Calculated properties

rhombohedral Ti2GaC [R3m] by PBEsol+DMFT => maximum long-time d-shell magnetic moment in the paramagnetic phase 0.071 Bohr magnetons, largest instantaneous d-shell magnetic moment 1.561 Bohr magnetons, quasi-particle mass in units of the bare band mass 1.102
TaCo3 [I4/mmm] by PBEsol+DMFT => maximum long-time d-shell magnetic moment in the paramagnetic phase 0.441 Bohr magnetons, largest instantaneous d-shell magnetic moment 1.490 Bohr magnetons, quasi-particle mass in units of the bare band mass 1.689
tetragonal Zr2Ni2GeSi [P4mm] by PBEsol+DMFT => maximum long-time d-shell magnetic moment in the paramagnetic phase 0.116 Bohr magnetons, largest instantaneous d-shell magnetic moment 1.004 Bohr magnetons, quasi-particle mass in units of the bare band mass 1.265
monoclinic CaCoS2O8 [C2/m] by PBEsol+DMFT => maximum long-time d-shell magnetic moment in the paramagnetic phase 2.887 Bohr magnetons, largest instantaneous d-shell magnetic moment 2.907 Bohr magnetons
orthorhombic Co4Pd [Immm] by PBEsol+DMFT => maximum long-time d-shell magnetic moment in the paramagnetic phase 1.303 Bohr magnetons, largest instantaneous d-shell magnetic moment 1.781 Bohr magnetons, quasi-particle mass in units of the bare band mass 3.288
monoclinic CoV2S6 [C2/m] by PBEsol+DMFT => maximum long-time d-shell magnetic moment in the paramagnetic phase 0.328 Bohr magnetons, largest instantaneous d-shell magnetic moment 1.784 Bohr magnetons, quasi-particle mass in units of the bare band mass 1.369
monoclinic TiPt3S3Se5 [Pm] by PBEsol+DMFT => maximum long-time d-shell magnetic moment in the paramagnetic phase 0.053 Bohr magnetons, largest instantaneous d-shell magnetic moment 1.457 Bohr magnetons
rhombohedral La3RuBi [R3m] by PBEsol+DMFT => maximum long-time d-shell magnetic moment in the paramagnetic phase 0.000 Bohr magnetons, largest instantaneous d-shell magnetic moment 1.431 Bohr magnetons, quasi-particle mass in units of the bare band mass 1.012
TaNb2Si6 [C222] by PBEsol+DMFT => maximum long-time d-shell magnetic moment in the paramagnetic phase 0.076 Bohr magnetons, largest instantaneous d-shell magnetic moment 1.710 Bohr magnetons, quasi-particle mass in units of the bare band mass 1.043
tetragonal Fe5S4 [I4/m] by PBEsol+DMFT => maximum long-time d-shell magnetic moment in the paramagnetic phase 2.436 Bohr magnetons, largest instantaneous d-shell magnetic moment 2.739 Bohr magnetons
tetragonal Ru2Cu [I4/mmm] by PBEsol+DMFT => maximum long-time d-shell magnetic moment in the paramagnetic phase 0.140 Bohr magnetons, largest instantaneous d-shell magnetic moment 1.595 Bohr magnetons, quasi-particle mass in units of the bare band mass 1.228
triclinic CuV2O6 (copper metavanadate) [P-1], under uniaxial strain of +1% in the [001] direction, other dimensions fixed by PBEsol+DMFT => maximum long-time d-shell magnetic moment in the paramagnetic phase 0.808 Bohr magnetons, largest instantaneous d-shell magnetic moment 0.935 Bohr magnetons
tetragonal MgScMn2Al [I-4m2] by PBEsol+DMFT => maximum long-time d-shell magnetic moment in the paramagnetic phase 1.318 Bohr magnetons, largest instantaneous d-shell magnetic moment 2.308 Bohr magnetons, quasi-particle mass in units of the bare band mass 2.456
tetragonal Hf2NbIn [P4/mmm] by PBEsol+DMFT => maximum long-time d-shell magnetic moment in the paramagnetic phase 0.152 Bohr magnetons, largest instantaneous d-shell magnetic moment 1.722 Bohr magnetons, quasi-particle mass in units of the bare band mass 1.056
trigonal MnAl2Pd9 [P-3m1] by PBEsol+DMFT => maximum long-time d-shell magnetic moment in the paramagnetic phase 4.138 Bohr magnetons, largest instantaneous d-shell magnetic moment 4.220 Bohr magnetons
tetragonal SrNiSn3 [I4mm] by PBEsol+DMFT => maximum long-time d-shell magnetic moment in the paramagnetic phase 0.038 Bohr magnetons, largest instantaneous d-shell magnetic moment 0.935 Bohr magnetons, quasi-particle mass in units of the bare band mass 1.074
cubic TaCr [Pm-3m] by PBEsol+DMFT => maximum long-time d-shell magnetic moment in the paramagnetic phase 0.280 Bohr magnetons, largest instantaneous d-shell magnetic moment 1.919 Bohr magnetons, quasi-particle mass in units of the bare band mass 1.255
orthorhombic Sr2CuO3 (distrontium cuprate) [Immm], under biaxial strain of -1.2% in the (001) plane by PBEsol+DMFT => maximum long-time d-shell magnetic moment in the paramagnetic phase 0.161 Bohr magnetons, largest instantaneous d-shell magnetic moment 0.767 Bohr magnetons, quasi-particle mass in units of the bare band mass 1.703
WVS3Se [P3m1], +1.5% biaxial strain in the (0001) plane by PBEsol+DMFT => maximum long-time d-shell magnetic moment in the paramagnetic phase 0.551 Bohr magnetons, largest instantaneous d-shell magnetic moment 1.832 Bohr magnetons, quasi-particle mass in units of the bare band mass 1.537
TiRuAl4 [Cmmm] by PBEsol+DMFT => maximum long-time d-shell magnetic moment in the paramagnetic phase 0.206 Bohr magnetons, largest instantaneous d-shell magnetic moment 1.649 Bohr magnetons, quasi-particle mass in units of the bare band mass 1.150
trigonal Co2AgAl [P3m1], +1% uniaxial deformation along [1-100] by PBEsol+DMFT => maximum long-time d-shell magnetic moment in the paramagnetic phase 1.292 Bohr magnetons, largest instantaneous d-shell magnetic moment 1.780 Bohr magnetons, quasi-particle mass in units of the bare band mass 3.035
orthorhombic V2Mn3Al [Cmmm], -0.8% uniaxial deformation along [100] by PBEsol+DMFT => maximum long-time d-shell magnetic moment in the paramagnetic phase 1.071 Bohr magnetons, largest instantaneous d-shell magnetic moment 2.263 Bohr magnetons, quasi-particle mass in units of the bare band mass 2.157
TiHf2 [Cmmm] by PBEsol+DMFT => maximum long-time d-shell magnetic moment in the paramagnetic phase 0.391 Bohr magnetons, largest instantaneous d-shell magnetic moment 1.686 Bohr magnetons
rhombohedral TiF2 (titanium difluoride) [R3m] by PBEsol+DMFT => maximum long-time d-shell magnetic moment in the paramagnetic phase 0.018 Bohr magnetons, largest instantaneous d-shell magnetic moment 1.418 Bohr magnetons
monoclinic Sr2MnPbTe4 [P2/m] by PBEsol+DMFT => maximum long-time d-shell magnetic moment in the paramagnetic phase 4.874 Bohr magnetons, largest instantaneous d-shell magnetic moment 4.887 Bohr magnetons
cubic YScPd2 [Fm-3m] by PBEsol+DMFT => maximum long-time d-shell magnetic moment in the paramagnetic phase 0.020 Bohr magnetons, largest instantaneous d-shell magnetic moment 0.744 Bohr magnetons, quasi-particle mass in units of the bare band mass 1.007
monoclinic Cr2TiNbHf2N6 [C2] by PBEsol+DMFT => maximum long-time d-shell magnetic moment in the paramagnetic phase 2.328 Bohr magnetons, largest instantaneous d-shell magnetic moment 2.752 Bohr magnetons
tetragonal Mo3In [P4/mmm] by PBEsol+DMFT => maximum long-time d-shell magnetic moment in the paramagnetic phase 0.130 Bohr magnetons, largest instantaneous d-shell magnetic moment 1.785 Bohr magnetons, quasi-particle mass in units of the bare band mass 1.145
rhombohedral ScSbNi2O6 [R3], under biaxial strain of -0.5% in the (11-20) plane by PBEsol+DMFT (remark: not the ground state) => maximum long-time d-shell magnetic moment in the paramagnetic phase 1.886 Bohr magnetons, largest instantaneous d-shell magnetic moment 1.920 Bohr magnetons
tetragonal Rb2FeBr4 [I4/mmm] by PBEsol+DMFT (remark: not the ground state) => maximum long-time d-shell magnetic moment in the paramagnetic phase 3.866 Bohr magnetons, largest instantaneous d-shell magnetic moment 3.883 Bohr magnetons
orthorhombic Zr6Cr3CuIr2 [Cmmm] by PBEsol+DMFT => maximum long-time d-shell magnetic moment in the paramagnetic phase 1.375 Bohr magnetons, largest instantaneous d-shell magnetic moment 2.396 Bohr magnetons, quasi-particle mass in units of the bare band mass 1.882
rhombohedral Li3NbS3Te [R3m], under biaxial strain of +2% in the (0001) plane by PBEsol+DMFT => maximum long-time d-shell magnetic moment in the paramagnetic phase 0.019 Bohr magnetons, largest instantaneous d-shell magnetic moment 1.667 Bohr magnetons